Mg4Ta3TiN8 in R-3m, no. 166, O-for-N substitution (next to 3 Mg, 2 Ta and 1 Ti), site fraction 1/16 / r²SCAN / density of states within about 0.4 eV of the Fermi level 0.282 states/eV per atom
Mg4Ag2Cu in R-3m, no. 166, neutral vacancy on the Ag sublattice, 28-atom simulation cell / HSE06 / density of states within about 0.4 eV of the Fermi level 0.291 states/eV per atom
gamma-Ti3O5, B-for-O substitution (site 1 of 3), site fraction 1/20 / BEEF-vdW / density of states within about 0.4 eV of the Fermi level 0.563 states/eV per atom
ZrTi2N3 in P-3m1, Hf substituting for Zr, 1 in 8 / rVV10 / density of states within about 0.4 eV of the Fermi level 0.402 states/eV per atom
Hf2TaSnS8 in P3m1, no. 156 / optB88-vdW / density of states within about 0.4 eV of the Fermi level 0.203 states/eV per atom
Fe2TlSnO6 in R3, no. 146, As-for-Sn substitution, site fraction 1/4 / PBEsol / density of states within about 0.4 eV of the Fermi level 0.473 states/eV per atom / spin polarisation near the Fermi level -15.46 % / net spin moment of the cell 2.038 μB / largest spin moment on one atom 3.550 μB
Sn5Ge2Si5 in Pm, Al substituting for Si (site 4 of 5), 20% Al / rVV10 / density of states within about 0.4 eV of the Fermi level 0.183 states/eV per atom
Ni5Al2Ge in C2/m, Si substituting for Al, 1 in 8 / HLE17 (remark: doubtful: the average over energy may be far from the value at the Fermi level itself, and can even change the other way) / density of states within about 0.4 eV of the Fermi level 0.487 states/eV per atom
Hf3TiN4 in C2/m, O substituting for N (site 1 of 5), 1 in 24 / HSEsol / density of states within about 0.4 eV of the Fermi level 0.301 states/eV per atom
α-SnO in P4/nmm, no. 129 / rev-vdW-DF2 / density of states within about 0.4 eV of the Fermi level 0.039 states/eV per atom
SrAgCuSi2 in I-4m2, Cd substituting for Ag, 1 in 5 / PBEsol / density of states within about 0.4 eV of the Fermi level 0.301 states/eV per atom
LaNiGe in P4/nmm, no. 129, neutral La interstitial, 24-atom simulation cell / LDA / density of states within about 0.4 eV of the Fermi level 0.773 states/eV per atom